Computed values

When substitutional Mg in cubic diamond (C) (neutral, 2 unpaired electrons) is calculated with r2SCAN (remark: rough, as its spin state depends on the k-points; rough, as a distortion around the defect is nearly unstable; sensitive to a small gap between the defect's levels), the on-site force constant of Mg along the softest direction is 23.1 eV/Å², the middle eigenvalue of the on-site force-constant matrix of Mg is 23.1 eV/Å² and the Mg self-force constant along the stiffest principal axis is 31.0 eV/Å².